Compound	Space group	System	Method	Cell volume per atom [Å3/atom]
Fe4CoNi15	P4/mmm	-2% uniaxial strain along [110]	MEAM (force field)	11.1